First-principles data

crystal	symmetry	theory	calculated band gap [eV]
TaNb3As4Se4	C2	PBEsol	0.00